| formula | symmetry | case | theory | result |
|---|---|---|---|---|
| palladium nickel silicide (PdNiSi₂) | P2₁/m | - | r2SCAN meta-GGA | density of states within about 0.4 eV of the Fermi level 0.302 states/eV per atom |
| Ir-Co-Cu-Al compound IrCoCu₂Al₄ | P4mm | Ge atom occupying an Al lattice site (next to 4 Cu and 4 Ir), doped with 25% germanium | GGA-PBE | density of states within about 0.4 eV of the Fermi level 0.382 states/eV per atom; spin polarisation near the Fermi level 0.42 %; net spin moment of the cell 0.325 μB; largest spin moment on one atom 0.468 μB |
| BaSr3Cu2O6 | C2 | - | GGA-PBE | density of states within about 0.4 eV of the Fermi level 0.134 states/eV per atom |
| Ta2WMoSi8 | Cmm2 | Nb substituting for Ta (site 1 of 2), 25% Nb | optB88-vdW | density of states within about 0.4 eV of the Fermi level 0.254 states/eV per atom |